Formula; Space group; Case; Theory; Remark; Result
cubic Cu; Fm-3m, No. 225; randomly distributed substitutional Al on Cu sites, concentration of 12.0 per 100 host sites; r2SCAN on PBEsol geometries; -; N(EF) 0.29 states/(eV atom)
cubic TiN; Fm-3m, No. 225; substrate-free layer, 0.21 nm thick, parallel to the (100) plane, 1 monolayer; RPBE on rescaled r2SCAN geometries; -; N(EF) 0.888 states/(eV atom)
cubic Al3Sc; Pm-3m, No. 221; suspended 0.65 nm diameter [100]-oriented nanowire, wire stoichiometry Al6Sc2, 8 atoms in the 1D unit cell; r²SCAN; another spin state competes; N(EF) 0.652 states/(eV atom)
cubic RuAl; Pm-3m, No. 221; substrate-free layer, 2.95 nm thick, parallel to the (110) plane, slab of 14 atomic layers, ordered N adlayer (7.9 atoms/nm²) on the top surface; RPBE on rescaled r2SCAN geometries; functionals differ widely on its moments; electronic density of states D(EF) per atom of the conducting material 0.864 states/(eV atom)
cubic RhAl; Pm-3m, No. 221; substrate-free layer, 1.05 nm thick, parallel to the (110) plane, slab of 5 atomic layers, ordered N adlayer (8 atoms/nm²) on the top surface; r²SCAN; "magnetic here, unlike the bulk, perhaps spuriously; functionals differ widely on its moments; the adsorbed layer is unstable against desorbing as molecules"; electronic density of states D(EF) per atom of the conducting material 0.321 states/(eV atom)
cubic Ta; Im-3m, No. 229; substrate-free layer, 3.98 nm thick, parallel to the (110) plane, number of atomic layers N = 17; r²SCAN; -; N(EF) 1.19 states/(eV atom)
WC; P-6m2; free-standing 0.65 nm diameter [10-10] nanowire, 16 atoms per repeat, as W8C8; PBEsol + non-self-consistent spin-orbit coupling on rescaled r2SCAN geometries; functionals differ widely on its moments; Fermi-level density of states D(EF) after broadening (EF lying in the energy gap) 0.0142 states/(eV atom)
RhSi; P213; free-standing 1.15 nm diameter [100] nanowire, 38 atoms per repeat, as Rh19Si19; PBEsol on rescaled r2SCAN geometries; -; N(EF) 0.465 states/(eV atom)